Computed values

Pd2Sn in No. 62, r2SCAN structure, axes b < a < c
functional: r2SCAN + SOC
ballistic conductance per area (across the (001) plane): 0.455 ×10¹⁵ S/m²
ballistic conductance per area (across the (100) plane): 0.536 ×10¹⁵ S/m²
ballistic conductance per area (across the (010) plane): 0.566 ×10¹⁵ S/m²
ballistic conductance per area (across the (110) plane): 0.568 ×10¹⁵ S/m²
ballistic conductance per area (across the (101) plane): 0.496 ×10¹⁵ S/m²
ballistic conductance per area (across the (011) plane): 0.544 ×10¹⁵ S/m²

Ti5Al2C3 MAX phase, r2SCAN structure
functional: LAK
ballistic conductance per area (across the (0001) plane): 0.146 ×10¹⁵ S/m²
ballistic conductance per area (across the (10-10) plane): 0.489 ×10¹⁵ S/m²
ballistic conductance per area (across the (11-20) plane): 0.468 ×10¹⁵ S/m²
ballistic conductance per area (across the (10-11) plane): 0.488 ×10¹⁵ S/m²

Rh4Pb5 in No. 69, r2SCAN structure, axes a < b < c
functional: r²SCAN
ballistic conductance per area (across the (001) plane): 0.346 ×10¹⁵ S/m²
ballistic conductance per area (across the (100) plane): 0.237 ×10¹⁵ S/m²
ballistic conductance per area (across the (010) plane): 0.221 ×10¹⁵ S/m²
ballistic conductance per area (across the (110) plane): 0.241 ×10¹⁵ S/m²
ballistic conductance per area (across the (101) plane): 0.243 ×10¹⁵ S/m²
ballistic conductance per area (across the (011) plane): 0.251 ×10¹⁵ S/m²

BaPdSn3 in I4mm, r2SCAN structure
functional: GGA-PBEsol
ballistic conductance per area (across the (001) plane): 0.309 ×10¹⁵ S/m²
ballistic conductance per area (across the (100) plane): 0.414 ×10¹⁵ S/m²
ballistic conductance per area (across the (110) plane): 0.410 ×10¹⁵ S/m²
ballistic conductance per area (across the (101) plane): 0.408 ×10¹⁵ S/m²
ballistic conductance per area (across the (111) plane): 0.406 ×10¹⁵ S/m²

Ti2Pd3 in No. 63, r2SCAN structure, axes c < b < a
functional: r²SCAN
ballistic conductance per area (across the (001) plane): 0.486 ×10¹⁵ S/m²
ballistic conductance per area (across the (100) plane): 0.379 ×10¹⁵ S/m²
ballistic conductance per area (across the (010) plane): 0.461 ×10¹⁵ S/m²
ballistic conductance per area (across the (110) plane): 0.456 ×10¹⁵ S/m²
ballistic conductance per area (across the (101) plane): 0.482 ×10¹⁵ S/m²
ballistic conductance per area (across the (011) plane): 0.483 ×10¹⁵ S/m²

B19 AuCd in No. 51, r2SCAN structure, axes b < a < c
functional: HSE
ballistic conductance per area (across the (111) plane): 0.784 ×10¹⁵ S/m²

PtPb3Bi in No. 136, r2SCAN structure
functional: r2SCAN + SOC
remark: without dispersion, so weakly bound layers or chains may lie too far apart
ballistic conductance per area (across the (001) plane): 0.405 ×10¹⁵ S/m²
ballistic conductance per area (across the (100) plane): 0.188 ×10¹⁵ S/m²
ballistic conductance per area (across the (110) plane): 0.184 ×10¹⁵ S/m²
ballistic conductance per area (across the (101) plane): 0.390 ×10¹⁵ S/m²
ballistic conductance per area (across the (111) plane): 0.374 ×10¹⁵ S/m²

Zr2PdSb3 in P-4m2, r2SCAN structure
functional: r2SCAN + SOC
ballistic conductance per area (across the (001) plane): 0.150 ×10¹⁵ S/m²
ballistic conductance per area (across the (100) plane): 0.462 ×10¹⁵ S/m²
ballistic conductance per area (across the (110) plane): 0.401 ×10¹⁵ S/m²
ballistic conductance per area (across the (101) plane): 0.427 ×10¹⁵ S/m²
ballistic conductance per area (across the (111) plane): 0.387 ×10¹⁵ S/m²

koutekite (Cu5As2), r2SCAN structure, axes c < a < b
functional: GGA-PBEsol
ballistic conductance per area (across the (111) plane): 0.563 ×10¹⁵ S/m²

ZrPtSi in No. 62, r2SCAN structure, axes b < a < c
functional: HSE
remark: its Fermi surface is small, so slight doping could change this greatly
ballistic conductance per area (across the (111) plane): 0.0544 ×10¹⁵ S/m²

rock-salt lanthanum monoantimonide, r2SCAN structure
functional: r²SCAN
remark: without dispersion, so weakly bound layers or chains may lie too far apart; its Fermi surface is small, so slight doping could change this greatly
ballistic conductance per area (across the (001) plane): 0.0236 ×10¹⁵ S/m²
ballistic conductance per area (across the (110) plane): 0.0247 ×10¹⁵ S/m²
ballistic conductance per area (across the (111) plane): 0.0251 ×10¹⁵ S/m²

HfCuGa in No. 194, r2SCAN structure
functional: r²SCAN
remark: the lattice has imaginary phonons at 295 K in one or more functionals
ballistic conductance per area (across the (0001) plane): 0.723 ×10¹⁵ S/m²
ballistic conductance per area (across the (10-10) plane): 0.647 ×10¹⁵ S/m²
ballistic conductance per area (across the (11-20) plane): 0.669 ×10¹⁵ S/m²
ballistic conductance per area (across the (10-11) plane): 0.718 ×10¹⁵ S/m²

Rh2Si in Pnma
functional: TASK
remark: not checked against measurements
ballistic conductance per area (across the (001) plane): 0.610 ×10¹⁵ S/m²
ballistic conductance per area (across the (100) plane): 0.500 ×10¹⁵ S/m²
ballistic conductance per area (across the (010) plane): 0.484 ×10¹⁵ S/m²
ballistic conductance per area (across the (110) plane): 0.489 ×10¹⁵ S/m²
ballistic conductance per area (across the (101) plane): 0.558 ×10¹⁵ S/m²
ballistic conductance per area (across the (011) plane): 0.533 ×10¹⁵ S/m²

HfP2 in Pnma, r2SCAN structure, axes b < a < c
functional: HSE
ballistic conductance per area (across the (001) plane): 0.0710 ×10¹⁵ S/m²
ballistic conductance per area (across the (100) plane): 0.140 ×10¹⁵ S/m²
ballistic conductance per area (across the (010) plane): 0.106 ×10¹⁵ S/m²
ballistic conductance per area (across the (110) plane): 0.120 ×10¹⁵ S/m²
ballistic conductance per area (across the (101) plane): 0.124 ×10¹⁵ S/m²
ballistic conductance per area (across the (011) plane): 0.104 ×10¹⁵ S/m²

C15 LaRh2 in No. 227, r2SCAN structure
functional: HSE
ballistic conductance per area (across the (001) plane): 0.436 ×10¹⁵ S/m²
ballistic conductance per area (across the (110) plane): 0.408 ×10¹⁵ S/m²
ballistic conductance per area (across the (111) plane): 0.408 ×10¹⁵ S/m²

LiPtGa2 in No. 225
functional: r2SCAN + SOC
remark: not checked against measurements
ballistic conductance per area (across the (001) plane): 0.621 ×10¹⁵ S/m²
ballistic conductance per area (across the (110) plane): 0.624 ×10¹⁵ S/m²
ballistic conductance per area (across the (111) plane): 0.659 ×10¹⁵ S/m²
ballistic conductance per area (mean over all planes): 0.635 ×10¹⁵ S/m²

ZrNiH3 in Cmcm, r2SCAN structure, axes a < c < b
functional: r2SCAN + SOC
ballistic conductance per area (across the (111) plane): 0.567 ×10¹⁵ S/m²

L12 zirconium trialuminide
functional: r²SCAN
remark: not checked against measurements
ballistic conductance per area (across the (001) plane): 0.772 ×10¹⁵ S/m²
ballistic conductance per area (across the (110) plane): 0.769 ×10¹⁵ S/m²
ballistic conductance per area (across the (111) plane): 0.762 ×10¹⁵ S/m²
ballistic conductance per area (mean over all planes): 0.772 ×10¹⁵ S/m²

HfRuSi in No. 46, r2SCAN structure, axes c < a < b
functional: r2SCAN + SOC
ballistic conductance per area (across the (001) plane): 0.145 ×10¹⁵ S/m²
ballistic conductance per area (across the (100) plane): 0.389 ×10¹⁵ S/m²
ballistic conductance per area (across the (010) plane): 0.116 ×10¹⁵ S/m²
ballistic conductance per area (across the (110) plane): 0.343 ×10¹⁵ S/m²
ballistic conductance per area (across the (101) plane): 0.292 ×10¹⁵ S/m²
ballistic conductance per area (across the (011) plane): 0.147 ×10¹⁵ S/m²

Rh3Te2 in Cmcm, r2SCAN structure, axes a < c < b
functional: r²SCAN
ballistic conductance per area (across the (111) plane): 0.568 ×10¹⁵ S/m²

Y3Rh2Si3 in No. 63, r2SCAN structure, axes a < b < c
functional: HSE
ballistic conductance per area (across the (001) plane): 0.151 ×10¹⁵ S/m²
ballistic conductance per area (across the (100) plane): 0.315 ×10¹⁵ S/m²
ballistic conductance per area (across the (010) plane): 0.204 ×10¹⁵ S/m²
ballistic conductance per area (across the (110) plane): 0.305 ×10¹⁵ S/m²
ballistic conductance per area (across the (101) plane): 0.309 ×10¹⁵ S/m²
ballistic conductance per area (across the (011) plane): 0.196 ×10¹⁵ S/m²

Sc5Re2C7 in No. 65, r2SCAN structure, axes c < a < b
functional: HSE
ballistic conductance per area (across the (111) plane): 0.284 ×10¹⁵ S/m²

Li2Pt in No. 191
functional: GGA-PBEsol
remark: not checked against measurements; the lattice has imaginary phonons at 295 K in one or more functionals
ballistic conductance per area (across the (0001) plane): 0.884 ×10¹⁵ S/m²
ballistic conductance per area (across the (10-10) plane): 0.335 ×10¹⁵ S/m²
ballistic conductance per area (across the (11-20) plane): 0.327 ×10¹⁵ S/m²
ballistic conductance per area (across the (10-11) plane): 0.736 ×10¹⁵ S/m²
ballistic conductance per area (mean over all planes): 0.574 ×10¹⁵ S/m²

beta-tungsten diphosphide, r2SCAN structure, axes a < c < b
functional: r²SCAN
ballistic conductance per area (across the (001) plane): 0.211 ×10¹⁵ S/m²
ballistic conductance per area (across the (100) plane): 0.193 ×10¹⁵ S/m²
ballistic conductance per area (across the (010) plane): 0.109 ×10¹⁵ S/m²
ballistic conductance per area (across the (110) plane): 0.189 ×10¹⁵ S/m²
ballistic conductance per area (across the (101) plane): 0.192 ×10¹⁵ S/m²
ballistic conductance per area (across the (011) plane): 0.205 ×10¹⁵ S/m²